Calculated properties

HSE06 gives Li2MnSiO4 [Pc] a sizes of the largest moments within atomic spheres (Mn) of 4.07 μB.

r²SCAN predicts that Ti4AgN2 [Cmcm] has a mean Bader charge (Ti) of 1.37 e, a mean Bader charge (Ag) of -1.64 e and a mean Bader charge (N) of -1.92 e.

r²SCAN gives Mg4Cu2In3 [C2/m] a resistivity times mean free path along worst axis of 17.4 ×10⁻¹⁶ Ω m².

r²SCAN predicts that CsUBS4 [P2_1/m, #11] has an effective density of valence states at 300 K of 1e+21 per cm³, a distance to the next valence band of its spin of 0.00 eV and a distance to the valence top of the other spin of 0.62 eV.

r²SCAN predicts that PuPtH6 [R-3m, #166] has a unscreened plasma energy of free electrons of 1.56 eV, a lowest plasmon of 14.19 eV, a sunlight absorbed by an opaque piece of 70 %, a daylight through a 10 nm film of 78 % and a mean interband ε2 from 800 to 2500 nm of 15.

r²SCAN gives Zr3GeO [Cmcm, #63] an electrons per atom (filled shells, O 2p) of 4.8 and a band centre from the Fermi level (filled shells, O 2p) of -7.04 eV.

r2SCAN+rVV10 predicts that C18H6Br2N2O2 [P2_1/c, #14] has an electron density of states mass of 5.6 m_e, an effective density of conduction states at 300 K of 3.3e+20 per cm³, a distance to the next conduction band of 0.00 eV, a hole mass of 2.3 m_e, a hole density of states mass of 5.5 m_e and an effective density of valence states at 300 K of 3.2e+20 per cm³.

r2SCAN+U predicts that Sr2VF6 [P2_1/c, #14] has an electron effective mass of 0.54 electron masses.

r²SCAN predicts that Ni2TaAl [P6_3/mmc, #194] has a colour CIELAB (L*) of 78, a colour CIELAB (a*) of -5, a colour CIELAB (b*) of -1 and a colour CIELAB (C*) of 5.

r2SCAN+U shifted to the HSE06 gap predicts that Ca2FeAsO6 [P4mm, #99] has a refractive index at long wavelengths of 1.93, an electronic permittivity of 3.74, a refractive index at 589 nm of 1.98, a birefringence at long wavelengths of 0.007, a birefringence at 589 nm of 0.009 and a Abbe number of 27.

r²SCAN gives HfPd5Pt6 [P2/m] a shear modulus of 70.2 GPa, a Young's modulus of 191 GPa, a Poisson ratio of 0.36, a density of 16.9 g/cm³, a hydrostatic bulk modulus of 225 GPa and a universal anisotropy index of 0.76.

r2SCAN+U predicts that Cs4CaNp3O12 [Im-3m] has an electrons per atom (filled shells, Cs 5p) of 5.9, a band centre from the valence band top (filled shells, Cs 5p) of -6.08 eV, an electrons per atom (filled shells, Np 6d) of 1.7, a band centre from the valence band top (filled shells, Np 6d) of -3.01 eV, an electrons per atom (filled shells, Np 5f) of 3.6 and a band centre from the valence band top (filled shells, Np 5f) of -1.36 eV.